wurtzite-structure Al0.75Sc0.25N with 6.25% cation-site occupancy by silicon and 2.08% charge-compensating metal-site vacancies, (0001) film at +3% biaxial strain, one quasi-random Al32Sc12Si3N48 cell / r2SCAN (remark: not checked against measurements) / ε⊥^S (static, E ⊥ c): 9.87 / static relative permittivity εr along c at constant strain: 14.28
beryllium- and silicon-codoped wurtzite AlN, with 8.33% and 8.33% of cation sites occupied, respectively, stress-free, one quasi-random Al40Be4Si4N48 cell / PBEsol / ε⊥^S (static, E ⊥ c): 8.64 / static relative permittivity εr along c at constant strain: 10.37
AlN (wurtzite), Nd content 25% of cation sites, stress-free, one quasi-random Al36Nd12N48 cell / LDA / ε⊥^S (static, E ⊥ c): 11.88 / static relative permittivity εr along c at constant strain: 14.06
w-AlN with 12.5% of the cation sites occupied by Mg and 12.5% by Zr (dopants in fully substituted c-axis columns), stress-free, Al36Mg6Zr6N48 cell / LDA / ε⊥^S (static, E ⊥ c): 9.20 / static relative permittivity εr along c at constant strain: 12.74
wurtzite Al0.75Sc0.25N with Zn on 6.25% of the cation sites and compensating vacancies on 2.08% of the N sites, stress-free, one quasi-random Al33Sc12Zn3N47 cell / LDA / ε⊥^S (static, E ⊥ c): 9.56 / static relative permittivity εr along c at constant strain: 12.29
Al0.67Sc0.33N (wurtzite), B content 8.33% of cation sites, (0001) film at -3% biaxial strain, one quasi-random Al28Sc16B4N48 cell / r2SCAN+rVV10 (remark: not checked against measurements) / ε⊥^S (static, E ⊥ c): 10.13 / static relative permittivity εr along c at constant strain: 13.64
Al0.67Sc0.33N:P (wurtzite, 4.17% of anion sites substituted), stress-free, one quasi-random Al32Sc16P2N46 cell / HSE06 / ε⊥^S (static, E ⊥ c): 9.65 / static relative permittivity εr along c at constant strain: 12.68
magnesium- and silicon-codoped wurtzite AlN, with 8.33% and 8.33% of cation sites occupied, respectively, stress-free, one quasi-random Al40Mg4Si4N48 cell / r2SCAN / ε⊥^S (static, E ⊥ c): 7.96 / static relative permittivity εr along c at constant strain: 9.34